DFT results

formula; system; theory; H–O distance (bond formed in the reaction) [Å]; Mayer bond order of the H–O bond formed in the reaction
the product complex of the gas-phase protolysis TaH(CH3O)4 + H2 → TaH2(CH3O)3 + CH3OH; singlet; ωB97X-D3(BJ); 0.96; 0.94
reactant complex of the gas-phase reaction Hf(CH3CH(CH3)O)4 + SiH3NHSiH3 → Hf(CH3CH(CH3)O)3(N(SiH3)2) + CH3CH(CH3)OH; "singlet; second reactant: a molecular model of an imide bridge; surface modeled: silicon nitride"; ωB97X-D3(BJ); 2.51; 0.00